Simulation summary

Crystal & System & Functional & Remark & Stable charge q between the valence and conduction band edges of a-In$_{3}$GaZn$_{2}$O$_{8}$ [e] \\
\hline
interstitial Zn near the a-HfO$_{2}$/a-In$_{3}$GaZn$_{2}$O$_{8}$ interface & 2.7 Å into the amorphous In3GaZn2O8 from interface 2, bonded to 4 O at charge +2 & DFT-HSE06 & one site in one model; shallow levels aren't counted & 2 \\